| Compound | System | Method | Remark | Ga 1s BE shift (initial state only) vs. mean Ga BE of the defect-free film [eV] | Ga 1s binding energy shift in the initial-state approximation, relative to the same atom without the defect [eV] |
|---|---|---|---|---|---|
| amorphous InGaZnO4 (cooled at 3 K/ps) | Ga atom (bonded to 5 O; 3.07 Å from the defect) at interstitial H (charge +1; as a hydroxyl; nearest metals Zn at 2.4 Å, In at 2.7 Å, Zn at 2.9 Å, Ga at 3.0 Å and Zn at 3.0 Å) | DFT (r2SCAN) | not checked against measurements; a learned potential made the glass; includes a lasting rearrangement of the glass; without the cell's charged background, about 0.2 eV higher per unit of positive charge; with the core hole its sign may differ | -0.04 | -0.30 |
| a-GaZnO (Ga:Zn = 2:1) | Ga atom (bonded to 4 O; 3.82 Å from the defect) at interstitial H (charge -1; as a hydroxyl; nearest metals Ga at 2.4 Å, Zn at 2.4 Å, Ga at 2.7 Å, Ga at 2.9 Å and Ga at 2.9 Å) | DFT (r2SCAN) | not checked against measurements; a learned potential made the glass; metals trap two of the electrons, and in HSE06 such forms are almost never as stable as charge +1; includes a lasting rearrangement of the glass; without the cell's charged background, about 0.2 eV higher per unit of positive charge; with the core hole its sign may differ | -0.41 | -0.15 |
| amorphous In-Ga oxide (In:Ga = 1:1) | Ga atom (bonded to 4 O; 2.74 Å from the defect) at interstitial H (charge -1; as H on metal; nearest metals In at 1.8 Å, Ga at 2.7 Å, In at 2.8 Å, Ga at 2.9 Å and Ga at 3.1 Å) | DFT (r2SCAN) | not checked against measurements; a learned potential made the glass; usually not the lowest form at this charge; without the cell's charged background, about 0.2 eV higher per unit of positive charge; with the core hole its sign may differ | -0.03 | -0.06 |
| amorphous-phase Ga2O3 | Ga atom (bonded to 4 O; to 5 O without the defect; 2.43 Å from the defect) at interstitial H (charge +1; as a hydroxyl; nearest metals Ga at 2.4 Å, Ga at 2.5 Å, Ga at 2.6 Å, Ga at 2.7 Å and Ga at 3.2 Å) | DFT (r2SCAN) | not checked against measurements; a learned potential made the glass; without the cell's charged background, about 0.2 eV higher per unit of positive charge; with the core hole its sign may differ | 0.37 | 0.26 |
| amorphous In-Ga-Zn-O (In:Ga:Zn = 2:1:1) | Ga atom (bonded to 5 O; 3.93 Å from the defect) at interstitial H (charge +1; as a hydroxyl; nearest metals Zn at 2.3 Å, Zn at 2.3 Å, In at 2.6 Å, Ga at 2.8 Å and In at 3.0 Å) | DFT (r2SCAN) | not checked against measurements; a learned potential made the glass; without the cell's charged background, about 0.2 eV higher per unit of positive charge; with the core hole its sign may differ | -0.45 | 0.00 |
| amorphous In-Ga-Zn-O (In:Ga:Zn = 1:2:1) | Ga atom (bonded to 4 O; 3.89 Å from the defect) at an O vacancy holding two H (charge +2; as one H on metal and a hydroxyl; the missing O was bonded to 1 Ga and 3 Zn; nearest metals Zn at 1.8 Å, Zn at 1.9 Å, Zn at 2.1 Å, Ga at 2.4 Å and In at 3.4 Å) | DFT (r2SCAN) | not checked against measurements; a learned potential made the glass; without the cell's charged background, about 0.2 eV higher per unit of positive charge; with the core hole its sign may differ | -0.02 | 0.01 |
| amorphous In-Ga-Zn-O (In:Ga:Zn = 2:2:1) | Ga atom (bonded to 4 O; 3.78 Å from the defect) at interstitial H (charge -1; as H on metal; nearest metals Zn at 1.6 Å, In at 2.3 Å, In at 2.6 Å, Ga at 3.4 Å and In at 3.6 Å) | DFT (r2SCAN) | not checked against measurements; a learned potential made the glass; usually not the lowest form at this charge; without the cell's charged background, about 0.2 eV higher per unit of positive charge; with the core hole its sign may differ | -0.04 | 0.03 |
| amorphous In-Ga oxide (In:Ga = 1:5) | Ga atom (bonded to 4 O; 3.93 Å from the defect) at interstitial H (charge -1; as a hydroxyl; nearest metals Ga at 2.6 Å, Ga at 2.6 Å, Ga at 2.7 Å, Ga at 2.8 Å and Ga at 2.8 Å) | DFT (r2SCAN) | not checked against measurements; a learned potential made the glass; metals trap two of the electrons, and in HSE06 such forms are almost never as stable as charge +1; includes a lasting rearrangement of the glass; without the cell's charged background, about 0.2 eV higher per unit of positive charge; with the core hole its sign may differ | -0.13 | 0.02 |